Calculated properties

| Formula | Symmetry | Theory | Remark | Highest Γ-point phonon frequency [cm⁻¹] |
|---|---|---|---|---|
| Al3AsSe3 | Cm | r²SCAN+rVV10 | without LO-TO splitting | 436 |